bare Cu(111), ordered monolayer of the carboxylic acid C12H25NO2 (R-COOH → RCOO* + ½ H2, R = 11-aminoundecyl), 5.21 molecules per nm², 2 per cell by optB88-vdW on rev-vdW-DF2 geometries (remark: not checked against measurements; noisy by about 0.05 eV) => work function Φ of the uncoated substrate 5.09 eV
polar orthorhombic (Pca21) ZrO<sub>2</sub> with Ba on 3.12% of the cation sites and compensating vacancies on 1.56% of the O sites, (111) thin film, in-plane biaxial strain +2%, one Zr<sub>31</sub>BaO<sub>63</sub> quasirandom supercell, homogeneous ferroelectric switching along the Pbcm path in which O²⁻ penetrates the cation planes by PBEsol (remark: not checked against measurements) => ferroelectric switching barrier 140.4 meV per formula unit, ΔE between final and initial polarization states, E<sub>final</sub> − E<sub>initial</sub>, with dopants kept on their original sites 1.7 meV per formula unit, ferroelectric polarization P<sub>s</sub> along c, half of the total reversal 2P_s 67.7 μC/cm²
short-circuited SrRuO<sub>3</sub>(001)/wurtzite AlN(0001)/SrRuO<sub>3</sub>(001) capacitor with RuO<sub>2</sub>-terminated electrodes, 8 cation planes thick, cubic perovskite SrRuO3 strained to fit the film, single domain by spin-polarized r2SCAN+rVV10 on geometries relaxed without spin (remark: the same calculation in HSE06 missed its lab check; an electrode reconstructed; an interface reacted; sensitive to spin) => n-type SBH (polarization away from the interface) 3.18 eV, E<sub>C</sub> − E<sub>F</sub> at the interface that the polarisation points towards 2.25 eV, p-type Schottky barrier with polarisation pointing away from the interface 1.72 eV, hole injection barrier at the electrode to which the polarization points 2.65 eV
amorphous In-Ga-Zn oxide (In:Ga:Zn = 3:2:1), H atom (neighbours In at 1.74 Å (which has 5 O), In at 2.00 Å (6 O); nearest O at 2.13 and 2.57 Å) at interstitial H (charge -1; as H on metal; nearest metals In at 1.7 Å, In at 2.0 Å, Ga at 2.6 Å, Ga at 2.7 Å and Ga at 3.5 Å) by r2SCAN (remark: such values missed their lab check, which had only other elements; a learned potential made the glass; usually not the lowest form at this charge) => ²H QCC (C_Q) 0.065 MHz, quadrupolar asymmetry parameter η<sub>Q</sub> 0.34
clean Ru(0001), reaction [C2H3O2]* + HfI4 → I* + [C2H3O2]HfI3* at a full inhibitor layer of acetic acid (bound by AcOH → C2H3O2* + ½ H2; 7.6 per nm²), less one molecule per cell,, cell footprint 1.57 nm² by r2SCAN+rVV10 (remark: not checked against measurements; a higher saddle may lie on the way; the top may be a constrained point on the way into the layer) => transition-state level, with the zero of energy at the separated reactants 0.16 eV
reaction cyclo[C(CH3)(O)CHCHCHCH]* → (MeCp)* + O* on Rh(211) by r2SCAN+rVV10//rev-vdW-DF2 (remark: not checked against measurements; the slab's lower magnetic state isn't used) => ΔE<sub>r</sub> (each adsorbed species calculated separately) -0.91 eV
aqueous cleavage of the Si-O bond of SiH2(OH)-OSiH3 (a cluster model of hydrogen silsesquioxane) by acid hydrolysis with H3O⁺, associative pathway, 3 additional explicit waters, etchant concentration 1 mol/L by ωB97M-V/SMD//B3LYP-D4 (remark: this method missed its lab check; probably too high, as the hydronium must stay beside the bond) => reactant complex (RC) electronic energy relative to infinitely separated reactants -30.4 kJ mol⁻¹, electronic energy change from the isolated reactants to the first TS (silicon–oxygen bond formation and hydrogen transfer) 14.0 kJ mol⁻¹, electronic energy of the intermediate (IM, adduct) relative to the separated-reactant asymptote 13.7 kJ mol⁻¹, ΔE(TS2, Si–O cleavage + H transfer) vs. separated reactants 18.3 kJ mol⁻¹, electronic energy change from the isolated reactants to the product complex -17.9 kJ mol⁻¹
polar orthorhombic (Pca21) ZrO<sub>2</sub> with Ni on 3.12% of the cation sites and compensating vacancies on 1.56% of the O sites, zero external stress, single Zr<sub>31</sub>NiO<sub>63</sub> SQS cell, concerted ferroelectric switching via tetragonal geometry by r2SCAN+rVV10 (remark: this method missed its lab check; probably an upper bound; real films switch at far lower fields) => intrinsic switching field from the maximum slope of the energy path, forward 10.4 MV/cm, intrinsic coercive field from the maximum slope of the switching path, backward 8.9 MV/cm